DFT results

Within r²SCAN+rVV10, A15 PtV<sub>3</sub> [Pm-3n, No. 223] is found to have a density of electronic states g(E) within roughly 0.4 eV on either side of the Fermi level of 1.140 states/eV per atom.